[r2SCAN+rVV10] monolayer GeS in the SnS structure, uniform polarization reversal at fixed lattice (remark: not checked against measurements): switching barrier = 597.30 meV per 4-atom cell
[HSE06 on r2SCAN+rVV10 geometries] monolayer GeSe in the SnS structure, at -1% biaxial strain, uniform polarization reversal at fixed lattice (remark: not checked against measurements; not at this method's own saddle): switching barrier = 341.53 meV per 4-atom cell